## orthorhombic perovskite KNbO3, applied [001]–[100] shear of +3%
HSE06 results
total energy per atom referenced to zero strain: 3.065 meV/atom
shear component of the stress tensor: 2.636 GPa

## sodium silver hafnium sulfide NaAg3HfS4 (P-42m)
HSE06 results
calculated E_gap: 2.07 eV

## VCo3 (P63/mmc)
mBEEF results
electronic density of states near the Fermi level (within about 0.4 eV): 0.720 states/eV per atom

## P2S3 (P2_1/c)
PBE0 results
calculated Eg (direct): 3.946 eV

## AlGa4NP4 (R3m)
HSE06 results
calculated Eg (direct): 0.918 eV
harmonic average of the effective mass of holes over crystal directions: 0.271 mₑ

## hafnium vanadium nitride HfV2N (P4/nmm)
vdW-DF-cx results
electronic density of states near the Fermi level (within about 0.2 eV): 0.821 states/eV per atom

## zirconium tin platinum selenide ZrSnPt2Se8 (P1), (001) biaxial strain, ε = +2%
r2SCAN+rVV10 results
cell parameter a: 7.250 Å
unit-cell edge length b: 7.258 Å
c-axis length: 13.14 Å
crystal density: 6.892 g/cc
mean nearest-neighbour distance: 2.559 Å
distance from zirconium to the closest atom in its first coordination shell: 2.601 Å

## vanadium tungsten selenide VW3Se8 (Pmm2)
rev-vdW-DF2 results
electronic density of states near the Fermi level (within about 0.4 eV): 0.352 states/eV per atom

## Cr4Fe2AlGa (Pmmn), -1% biaxial strain in the (010) plane
r2SCAN results
cell parameter a: 2.828 Å
unit-cell edge length b: 3.917 Å
c-axis length: 16.18 Å
crystal density: 7.711 g/cc
mean nearest-neighbour distance: 2.412 Å
distance from gallium to the closest atom in its first coordination shell: 2.416 Å

## FeIn (P6/mmm), spins parallel
PBEsol results
net spin moment: 0.97 μ_B/atom

## Mo-W-Pt-Cu compound Mo2WPt6Cu3 (Cmmm)
r2SCAN results
electronic density of states near the Fermi level (within about 0.4 eV): 0.534 states/eV per atom

## rubidium barium rhodium fluoride RbBaRhF6 (F-43m)
RPA@r2SCAN results
E_f: -2.83 eV atom⁻¹

## C4H7BrAtNS2 (Cc)
HSE06 results
atomic volume: 17.3 Å3/atom

## anticotunnite Li2O
PBEsol+D3(BJ) results
remark: doubtful: the differences between the cells may be largely numerical noise or rounding
effective mass of electrons: 0.76 mₑ

## indium chromium nickel selenide InCr4NiSe8 (F-43m)
r2SCAN results
net spin moment: 0.93 μ_B/atom

## LuNi2Al5 (Immm)
MACE-MPA-0 (machine-learned potential) results
B0: 105 GPa

## HgInSbSe (R3m)
SevenNet-l3i5 (machine-learned potential) results
atomic volume: 34.0 Å3/atom

## Mg2PN3 (Cmc2_1), uniaxial [001] strain of +0.75%
r2SCAN results
strong-absorption onset (α = 10 μm⁻¹): 5.672 eV
reflectance at 589 nm: 11.52 %
n at 589 nm: 2.027
absorption index k at 589 nm: 0.000
n at 193 nm: 2.712
absorption index k at 193 nm: 0.501

## iron silicide Fe2Si (P-62m), under 3 GPa pressure
PBEsol results
net spin moment: 1.14 μ_B/atom

## lanthanum telluride La4Te3 (R-3m)
TASK results
electronic density of states near the Fermi level (within about 0.2 eV): 0.764 states/eV per atom

## iron telluride FeTe5 (Cmmm)
r2SCAN results
net spin moment: 0.55 μ_B/atom

## TlSe-type In0.5Ga0.5Se, +2.4% axial strain along [110] at fixed cross-section
LDA results
total energy per atom referenced to zero strain: 2.191 meV/atom
σ_uniaxial (tensile > 0): 1.175 GPa

## SiH4 (I-43m), -2.4% biaxial strain in the (111) plane
r2SCAN+D3(BJ) results
remark: doubtful: two programs disagree under rVV10
atomic volume: 12.6 Å3/atom

## palladium cobalt germanide PdCo7Ge4 (P-3m1)
MACE-MPA-0 (machine-learned potential) results
elastic constant C44: 48.87 GPa
νH: 0.377
polycrystalline longitudinal sound velocity: 5.026 km s⁻¹
polycrystalline transverse sound velocity: 2.237 km s⁻¹
elastic Debye temperature θD: 327.2 K

## KHBr2 (R-3m)
HISS results
effective mass of electrons: 0.44 mₑ

## W2Co3NiSi6 (R3m)
revTPSS results
electronic density of states near the Fermi level (within about 0.4 eV): 0.468 states/eV per atom

## LiPO2 (P2_1/m)
HSE06+D3 results
atomic volume: 11.6 Å3/atom

## Hf4Pt3Pd (Pm)
PBEsol results
electronic density of states near the Fermi level (within about 0.2 eV): 0.498 states/eV per atom
G_VRH: 56.76 GPa
E_VRH: 154.5 GPa
νH: 0.361
polycrystalline longitudinal sound velocity: 4.038 km s⁻¹
polycrystalline transverse sound velocity: 1.885 km s⁻¹

## barium copper oxide BaCuO2 (Cmmm), uniaxial [010] strain of -0.8%
r2SCAN+rVV10 results
calculated E_gap: 0.00 eV

## LaMoN3 (P21/m), +1% biaxial strain in the (001) plane
HSE06 results
calculated E_gap: 2.39 eV

## Cu-Ru-Al compound Cu4RuAl5 (P4/mmm)
PET-OMat-S (machine-learned potential) results
elastic constant C44: 82.96 GPa
νH: 0.325
polycrystalline longitudinal sound velocity: 5.755 km s⁻¹
polycrystalline transverse sound velocity: 2.929 km s⁻¹
elastic Debye temperature θD: 412.2 K

## strontium nickel chloride SrNiCl6 (R-3)
r2SCAN results
atomic volume: 24.4 Å3/atom